## MnAsTe4 [P2/m]
r2SCAN+rVV10 results
theoretical SOC-corrected band gap: 0.00 eV